G0W0@ωB97X-D3(BJ)//ωB97X-D3(BJ) predicts that gaseous BCl2(Me-amd) (name: dichloro(N,N'-dimethylacetamidinato)borane) (remark: not checked against measurements) has a binding energy of occupied level 23, counted from the highest, with levels of like energy grouped of 31.0 eV. G0W0@ωB97X-D3(BJ)//ωB97X-D3(BJ) gives gaseous SiCl3(hfac) (name: trichloro(hexafluoroacetylacetonato)silane) (remark: not checked against measurements) a binding energy of occupied level 23, counted from the highest, with levels of like energy grouped of 20.8 eV, a binding energy of occupied level 24, counted from the highest, with levels of like energy grouped of 20.9 eV, a binding energy of occupied level 25, counted from the highest, with levels of like energy grouped of 21.6 eV, a binding energy of occupied level 26, counted from the highest, with levels of like energy grouped of 22.7 eV, a binding energy of occupied level 27, counted from the highest, with levels of like energy grouped of 24.3 eV and a binding energy of occupied level 28, counted from the highest, with levels of like energy grouped of 25.2 eV.